Calculated properties

formula; space group; system; method; remark; result
PSe2Ti2; R-3m; 2D sheet, 2-layer-thick film; LDA (VWN); -; D(E) averaged from about 0.2 eV below to about 0.2 eV above E_F 0.415 states/eV per atom
AlIr2Zn (1 1 0); Fm-3m; 6.3-Å-thick slab; DFT (PBEsol); -; specific surface energy 2.36 J m-2
Ta3W4; I4/mmm; -; PET-MAD-S 1.6 (machine-learned potential); -; enthalpy of formation -0.07 eV per atom
AuHf4Ir (1 1 0); P4/mmm; 9.1-Å-thick slab; DFT-LDA; -; vacuum work function 3.69 eV
D022 Ni3W (1 0 0); -; 8.9-Å-thick slab; mBEEF; doubtful: it includes the strain energy of another functional's geometry; specific surface energy 2.85 J m-2
Zr3Ti2Sb3; P63/mcm; -; r2SCAN meta-GGA; -; D(E) averaged from about 0.4 eV below to about 0.4 eV above E_F 0.840 states/eV per atom
BaCa3N2Sb2Sr2; Fmmm; -; CAM-B3LYP; doubtful: it includes the strain energy of another functional's geometry; ΔE_mix vs. P4/mmm SrCa2NSb and P4/mmm SrBa2NSb 28.34 meV per atom
Mo2Ru3Ni; P3m1; (11-20) surface, 8.1 Å film; r2SCAN+rVV10; -; D(E) averaged from about 0.2 eV below to about 0.2 eV above E_F 1.107 states/eV per atom
Ag3F4LiPb4Te4; I-42m; -; HSE06 hybrid DFT; -; computed band-gap energy 1.55 eV
MoSSe3W; Pm; -; rev-vdW-DF2; -; average volume per atom 19.9 Å³/atom
Ga2GeMg3O8; Cm; neutral oxygen vacancy defect (Vac_O) (site 8 of 8), 28-atom supercell, elemental reference states; DFT (PBEsol); -; ΔE_f 5.71 eV
MnNi3S4; P-43m; -; MS-PBEl; -; D(E) averaged from about 0.4 eV below to about 0.4 eV above E_F 0.573 states/eV per atom